[PBE] orthorhombic HfO8Ti2W (space group Cmm2, #35) (remark: doubtful: it includes the strain energy of another functional's geometry): formation energy = -2.85 eV per atom
[PBEsol] tetragonal O8Si2TaY (space group I-4m2, #119): formation energy = -3.04 eV per atom
[PBE] Ge5C (space group P-62m), -1% biaxial strain in the (0001) plane: strain normal to the (0001) plane = 0.168 %
[PBEsol] cubic MgO2Zn (space group Fd-3m, #227) (remark: doubtful: it includes the strain energy of another functional's geometry): energy relative to the R-3m order = 0.197 meV/atom